Calculated properties

## Mn1 Mo2 Te4 (#12)
HSE06 results
calculated band gap: 0.85 eV

## ordered CdTe0.2S0.8 (#82)
HSE06 results
calculated least direct gap: 1.87 eV
density: 5.00 g/cm³
energy above competing phases: 20 meV/atom
experimental value: CdTe0.2S0.8 (alloy, wurtzite, P63mc): optical gap 2.0 eV (film, direct allowed transition, optical transmission)

## Ba4 K1 O5 (#71)
r2SCAN+rVV10 results
shear modulus: 24 GPa
Young's modulus: 63 GPa

## Sc3IrO6 (R-3)
r2SCANh results
net magnetic moment: 0.00 μB per atom